DFT results

We ran r²SCAN on Gd5Mg3 in P4/mmm, tetragonal and found that its unscreened Drude ħω_p is 2.88 eV, its smallest eigenvalue of the unscreened plasma frequency tensor is 1.23 eV, its ħω of the lowest plasmon is 11.66 eV, its plasmonic figure of merit −ε′/ε″ at 633 nm is 0.12, its solar absorptivity of the opaque material is 44 % and its fraction of daylight transmitted by a 10-nm-thick film is 28 %.